Simulation summary

rhombohedral Cu4Al3 [R3m], Zn on the Al site (ZnAl) (site 3 of 3), 8.33% Zn
functional: PBEsol
electronic density of states near the Fermi level (within about 0.4 eV): 0.297 states/eV per atom

cubic Zr6GaBi [Pm-3], Hf on the Zr site (HfZr), 1 in 24
functional: PBEsol
electronic density of states near the Fermi level (within about 0.4 eV): 1.206 states/eV per atom

orthorhombic W3CoB3 [Cmcm]
functional: r2SCAN+rVV10
electronic density of states near the Fermi level (within about 0.4 eV): 0.404 states/eV per atom

orthorhombic Ti2TaRuAl4 [Pmm2], neutral Al vacancy (VAl) (site 2 of 4), 32-atom cell
functional: HSE06
electronic density of states near the Fermi level (within about 0.4 eV): 0.560 states/eV per atom